Computed values

| Compound | Space group | Case | Functional | Remark | Result |
|---|---|---|---|---|---|
| tetragonal LaCdGa2Al4 intermetallic | P4/mmm | - | DFT-HSE06 | - | density of states within about 0.2 eV of the Fermi level 0.253 states/eV per atom |
| HfRhGa | Pnma | - | DFT-HSE06 | doubtful: it includes the strain energy of another functional's geometry | energy of formation -0.94 eV/atom |
| ε-Ag3Sn | Pmmn | (100) in-plane biaxial strain of -2% | DFT-r2SCAN | - | longest distance from Sn to its first shell of neighbours 3.019 Å; strain normal to the (100) plane 2.430 % |
| Pd4Te3SeBr8 | Cm | - | r2SCAN+D3(BJ) | - | hole mass (harmonic mean over directions) 0.821 m_e |